A C substitutional on O paired with a Ga substitutional on Al in corundum (Al2O3) (defect charge -1, C1 point symmetry) was studied in DFT-r2SCAN, where its bond length C-Ga (at the defect) equals 1.853 Å and its net spin moment equals 1 μB.